A sheet of Al2SeS (P63mc) (3 layers) was studied in PBE+D3(BJ) (remark: doubtful), where its electron affinity equals 4.1 eV.
The (110) surface of Cs2SiF6 (cesium hexafluorosilicate) (#225) (12.5 Å slab) was studied in PBEsol, where its electron affinity equals 1.3 eV.
the (100) alpha-PbO2-type germanium dioxide surface (4.3 Å slab) was studied in PBE+D3(BJ), where its electron affinity equals 5.7 eV.
Within HSE06, the (10-10) w-boron nitride surface (#186) (8.8 Å slab) is found to have an electron affinity of 2.0 eV. In the lab, BN (cubic, F-43m) shows an electron affinity of -0.3 eV.
Within r²SCAN, the (11-20) surface of Al2CO (aluminum monoxycarbide) (#160) (9.7 Å slab) is found to have an electron affinity of 4.5 eV.
The (10-10) surface of Ca2PbF6 (P-3m1) (3.5 Å film) was studied in PBE, where its electron affinity equals 3.5 eV.
Within PBE, the (010) surface of baddeleyite (zirconia) (5.2 Å slab) is found to have an electron affinity of 1.7 eV. When ZrO2 (phase not stated) is measured, the electron affinity is 2.07 eV.
Within PBE+D3(BJ), a 2D sheet of InGaSeTe (#156) (1-layer slab) (remark: doubtful) is found to have an electron affinity of 4.7 eV.